First-principles data

compound; symmetry; method; maximum n-type thermoelectric figure of merit at 900 K (κ_L scaled from 300 K)
tetragonal MgSnP2; No. 122; derived from AMSET without the carriers' screening of phonons (r2SCAN's bands fitted to HSE06's, with spin-orbit coupling), and from the phonons' Boltzmann equation (r2SCAN); 0.369
spinel ZnIn2O4; Fd-3m; derived from AMSET without the carriers' screening of phonons (r2SCAN's bands fitted to HSE06's, with spin-orbit coupling), and from the phonons' Boltzmann equation (r2SCAN); 0.045
tetragonal MgSb2O4; No. 135; derived from AMSET without the carriers' screening of phonons (r2SCAN's bands fitted to HSE06's, with spin-orbit coupling), and from the phonons' Boltzmann equation (r2SCAN); 0.208
trigonal Mg2ZnO3; No. 164; derived from AMSET without the carriers' screening of phonons (r2SCAN's bands fitted to HSE06's, with spin-orbit coupling), and from the phonons' Boltzmann equation (r2SCAN); 0.0435
RbCuO2; Cmcm; derived from AMSET without the carriers' screening of phonons (r2SCAN's bands fitted to HSE06's, with spin-orbit coupling), and from the phonons' Boltzmann equation (r2SCAN+U); 0.273
ordoñezite (zinc antimonate); -; derived from AMSET without the carriers' screening of phonons (r2SCAN's bands fitted to HSE06's, with spin-orbit coupling), and from the phonons' Boltzmann equation (r2SCAN); 0.0392
zircon-type yttrium orthoarsenate; -; derived from AMSET without the carriers' screening of phonons (r2SCAN's bands fitted to HSE06's, with spin-orbit coupling), and from the phonons' Boltzmann equation (r2SCAN); 0.0407
Cu2Mg3(AsO4)4; P1; derived from AMSET without the carriers' screening of phonons (r2SCAN's bands fitted to HSE06's, with spin-orbit coupling), and from the phonons' Boltzmann equation (r2SCAN+U); 0.0369
tetragonal BiGa2Se4; No. 126; derived from AMSET without the carriers' screening of phonons (r2SCAN's bands fitted to HSE06's, with spin-orbit coupling), and from the phonons' Boltzmann equation (r2SCAN+rVV10); 0.097
Al2MoO6; P42/mnm; derived from AMSET without the carriers' screening of phonons (r2SCAN's bands fitted to HSE06's, with spin-orbit coupling), and from the phonons' Boltzmann equation (r2SCAN); 0.055
Ruddlesden–Popper Ba3Sn2O7; -; derived from AMSET without the carriers' screening of phonons (r2SCAN's bands fitted to HSE06's, with spin-orbit coupling), and from the phonons' Boltzmann equation (r2SCAN); 0.1
hexagonal La3CuGeSe7; No. 173; derived from AMSET without the carriers' screening of phonons (r2SCAN's bands fitted to HSE06's, with spin-orbit coupling), and from the phonons' Boltzmann equation (r2SCAN+rVV10); 0.59